LAK gives lead metaantimonate (PbSb$_{2}$O$_{6}$) [P$\bar{3}$1m, #162] an average electron effective mass of 0.42 m0.
GGA-PBEsol gives gallium oxide (Ga$_{2}$O$_{3}$) [Cmcm, #63] (lattice parameters set to Al$_{2}$O$_{3}$ values) an average electron effective mass of 0.25 m0. When unstrained Ga2O3 (β, C2/m) is measured, the electron mass is 0.28 m_e.
GGA-PBEsol predicts that LaLu$_{2}$TaO$_{7}$ [Cmcm, #63] (remark: doubtful) has an average electron effective mass of 1.09 m0.
rVV10 predicts that C$_{5}$H$_{12}$N$_{2}$S [P2$_{1}$/c, #14] (at p = 1 GPa) (remark: doubtful) has an average electron effective mass of 3.56 m0.
r²SCAN+D3(BJ) predicts that Zr$_{2}$HfS$_{4}$Se$_{2}$ [Cm, #8] (remark: doubtful) has an average electron effective mass of 0.62 m0.
r²SCAN gives BaSnO3 [P21/m] an average electron effective mass of 0.47 m0. Measurements on BaSnO3 (Pm-3m) find an electron mass of 0.35 m_e (film, 9e+19 carriers per cm³, La-doped, heteroepitaxial on SrTiO3, IR spectroscopy).
vdW-DF-C09 predicts that YGaO$_{3}$ [Pm$\bar{3}$m, #221] has an average electron effective mass of 0.48 m0.
SOGGA predicts that RbAs$_{4}$N$_{3}$O$_{6}$ [P6/mmm, #191] has an average electron effective mass of 0.42 m0.
r²SCAN gives ordered Cs$_{3}$Ta$_{0.5}$Nb$_{0.5}$Se$_{4}$ [P$\bar{4}$3m, #215] (lattice parameters set to Cs$_{6}$TaNbPo$_{8}$ values) an average electron effective mass of 1.04 m0.
GGA-PBEsol gives Ce$_{2}$HfO$_{6}$ [P$\bar{3}$m1, #164] (uniaxial strain ε = -1% along [0001]) (remark: doubtful: the result may have an error that comes from the set-up or the analysis) an average electron effective mass of 4.79 m0.
HSEsol predicts that GeTiO$_{3}$ [P4mm, #99] (at p = 8 GPa) has an average electron effective mass of 0.36 m0.
rev-vdW-DF2 gives As$_{2}$S$_{2}$Se [R3m, #160] (+1% biaxial strain parallel to (0001)) an average electron effective mass of 0.19 m0.
TASK gives ordered Sr$_{0.5}$Ca$_{0.5}$Se$_{2}$ [P4/nbm, #125] an average electron effective mass of 0.49 m0.
WC gives NaFeAlH6 [P312] (-0.75% biaxial strain in the (0001) plane) an average electron effective mass of 1.12 m0.
HISS predicts that hexagonal SrNiO3 [P63/mmc] (-3% uniaxial strain along [1-100]) (remark: doubtful) has an average electron effective mass of 1.24 m0.
MS0 gives C$_{7}$H$_{6}$As$_{2}$ [P2$_{1}$, #4] (lattice parameters set to C$_{7}$H$_{6}$P$_{2}$ values) an average electron effective mass of 2.12 m0.